Computed values

HSE06 gives ordered Ge0.1Sn0.9 (R3m) (+3% biaxial strain in the (0001) plane) a density of electronic states g(E) within roughly 0.2 eV on either side of the Fermi level of 0.055 states/eV per atom, a ΔE vs. the undeformed cell of 18.27 meV atom⁻¹ and a mean in-plane stress (negative in compression) of 2.716 GPa.
HSE06 predicts that ScTiAg2 intermetallic (Pmma) has a density of electronic states g(E) within roughly 0.2 eV on either side of the Fermi level of 0.512 states/eV per atom, a spin polarization near E_F of -4.20 % and a maximum site-projected spin moment of 1.317 μB.
HSEsol+SOC predicts that Pd2CdZn6 intermetallic (P-62m) has a density of electronic states g(E) within roughly 0.2 eV on either side of the Fermi level of 0.219 states/eV per atom.
HSE06 predicts that MoCuAl4 intermetallic (R-3m) has a density of electronic states g(E) within roughly 0.2 eV on either side of the Fermi level of 0.373 states/eV per atom.
HSE06 predicts that the scandium aluminum silicide ScAlSi (P-62m) has a density of electronic states g(E) within roughly 0.2 eV on either side of the Fermi level of 0.339 states/eV per atom.
r2SCAN gives Pt3AuZn4 intermetallic (P4/mmm) a density of electronic states g(E) within roughly 0.2 eV on either side of the Fermi level of 0.231 states/eV per atom.
HISS gives Mo2Ga intermetallic (I4/mmm) a density of electronic states g(E) within roughly 0.2 eV on either side of the Fermi level of 0.584 states/eV per atom and an average Fermi velocity of 5.211 10⁵ m/s.
HSE06 predicts that the calcium rhodium boride CaRh2B2 (Fddd) has a density of electronic states g(E) within roughly 0.2 eV on either side of the Fermi level of 0.120 states/eV per atom.
optB88-vdW predicts that MnOsAl intermetallic (P4/nmm) (-1% uniaxial strain along [100]) has a density of electronic states g(E) within roughly 0.2 eV on either side of the Fermi level of 0.874 states/eV per atom.
HSE06 gives WAlO4 (Cmmm) (-2% biaxial strain in the (001) plane) a density of electronic states g(E) within roughly 0.2 eV on either side of the Fermi level of 0.059 states/eV per atom, a ΔE vs. the undeformed cell of 13.71 meV atom⁻¹ and a mean in-plane stress (negative in compression) of -11.32 GPa.
LDA predicts that La3In2Ge (P-3m1) has a density of electronic states g(E) within roughly 0.2 eV on either side of the Fermi level of 0.507 states/eV per atom.
r2SCAN+SOC predicts that LaAuGa2 intermetallic (R-3m) (-1.5% biaxial strain in the (0001) plane) has a density of electronic states g(E) within roughly 0.2 eV on either side of the Fermi level of 0.446 states/eV per atom, an average Fermi velocity of 5.927 10⁵ m/s, a ΔE vs. the undeformed cell of 5.261 meV atom⁻¹ and a mean in-plane stress (negative in compression) of -2.734 GPa.
HISS gives ScPt2Zn (I4/mmm) (-0.75% uniaxial strain along [100]) a density of electronic states g(E) within roughly 0.2 eV on either side of the Fermi level of 0.223 states/eV per atom, an average Fermi velocity of 9.603 10⁵ m/s, a ΔE vs. the undeformed cell of 0.411 meV atom⁻¹ and a uniaxial tensile stress (negative in compression) of -1.083 GPa.
HSE06 predicts that AlB2-type TiB2 (P6/mmm) (-2.25% uniaxial strain along [11-20]) has a density of electronic states g(E) within roughly 0.2 eV on either side of the Fermi level of 0.099 states/eV per atom, a ΔE vs. the undeformed cell of 9.282 meV atom⁻¹ and a uniaxial tensile stress (negative in compression) of -16.00 GPa.
TM gives ScInCdAl (Pmmm) a density of electronic states g(E) within roughly 0.2 eV on either side of the Fermi level of 0.339 states/eV per atom.
SCAN gives BaHfSb2 (R-3m) (on the lattice of BaHfAs2) a density of electronic states g(E) within roughly 0.2 eV on either side of the Fermi level of 0.209 states/eV per atom and an average Fermi velocity of 7.093 10⁵ m/s.
WC predicts that LaYAg2 (Amm2) has a density of electronic states g(E) within roughly 0.2 eV on either side of the Fermi level of 1.016 states/eV per atom and an average Fermi velocity of 2.622 10⁵ m/s.
PBEsol gives the strontium cobalt silicide SrCoSi6 (P4/mmm) a density of electronic states g(E) within roughly 0.2 eV on either side of the Fermi level of 0.282 states/eV per atom, a G_Hill of 48.67 GPa, a modulus of elasticity (Hill average) of 126.2 GPa, a C11 of 155.2 GPa, a C12 of 71.78 GPa and a C13 of 79.78 GPa.
HSE06 gives MoV (Pm-3m) a density of electronic states g(E) within roughly 0.2 eV on either side of the Fermi level of 0.550 states/eV per atom and an average Fermi velocity of 7.980 10⁵ m/s.
TASK gives In2AsN (P4/mmm) (at 6 GPa) a density of electronic states g(E) within roughly 0.2 eV on either side of the Fermi level of 0.334 states/eV per atom and an average Fermi velocity of 5.257 10⁵ m/s.
HSE12+SOC predicts that Pd5InP (P4/mmm) has a density of electronic states g(E) within roughly 0.2 eV on either side of the Fermi level of 0.137 states/eV per atom.
r2SCAN predicts that In5AsSb4 (R3m) has a density of electronic states g(E) within roughly 0.2 eV on either side of the Fermi level of 0.038 states/eV per atom.
GAM predicts that the cobalt aluminum indium germanide Co4AlIn2Ge (Pmmm) has a density of electronic states g(E) within roughly 0.2 eV on either side of the Fermi level of 0.606 states/eV per atom, a spin polarization near E_F of -7.01 % and a maximum site-projected spin moment of 0.724 μB.
PBEsol predicts that SrPdGa3 intermetallic (I4mm) has a density of electronic states g(E) within roughly 0.2 eV on either side of the Fermi level of 0.421 states/eV per atom, a G_Hill of 30.96 GPa, a modulus of elasticity (Hill average) of 81.26 GPa, a C11 of 114.9 GPa, a C12 of 30.76 GPa and a C13 of 62.65 GPa.